DFT results

[rev-vdW-DF2] Ru(cod) adsorbed on Ru(0001), cod: 1,5-cyclooctadiene (remark: this method missed its lab check): formation energy (against Ru(s), CH4(g) and H2(g)) = 7.30 eV
[RPBE//rev-vdW-DF2] Mo(110) with adsorbed CHCCHCHCC (remark: the same calculation in rev-vdW-DF2 missed its lab check): formation energy (against CH4(g) and H2(g)) = 6.06 eV